Compound	Case	Method	Remark	Result
H2* → 2 H* on MeCp-precovered Rh(111) (2.5 MeCp nm⁻²)	cell cross-section 1.57 nm^2	harmonic transition-state theory on optB88-vdW//rev-vdW-DF2	the same calculation in rev-vdW-DF2 missed its lab check on clean surfaces' barriers; any barrier to entering the layer is left out; no saddle, as the path falls straight to the products	log10 of the probability of reaction per impinging gas molecule at 300 °C, provided the layer does not block it -2.1
4H-SiC	mercury atom occupying a silicon lattice site (HgSi), 4H polytype, charge 0, spin 1, on the hexagonal site of Si, about Cs symmetry, nucleus: Si with 4 C at 1.84 to 1.88 Å, 1.84 Å from the atom with the most spin	DFT-HSE06	the isotropic part lacks core polarization	isotropic ²⁹Si hyperfine parameter A_iso 11.5 MHz; ²⁹Si anisotropic hyperfine parameter b (with A∥ = a + 2b) 0.16 MHz
B4 ZnO	ruthenium atom occupying a zinc lattice site (RuZn), +2 charge state, excluding phonon scattering by free carriers, isotropic average	r2SCAN + T-matrix and Boltzmann transport	this method missed its lab check on dopants that give free carriers; the defect's scattering is probably a little low	critical defect concentration for a 10% drop in κ_L at 300 K 7.6e+18 per cm³; critical defect concentration for a 50% drop in κ_L at 300 K 1.4e+20 per cm³
gas-phase ion-pair formation e⁻ + Zr(NH2)(NMe2) → Zr(NH2)⁻ + NMe2⁺ (rearranged) + e⁻	-	B2GP-PLYP-D3(BJ)//ωB97X-D3(BJ)	not checked against measurements; a ground state's spin is unsure; spin-contaminated	thermochemical threshold at 0 K 9.20 eV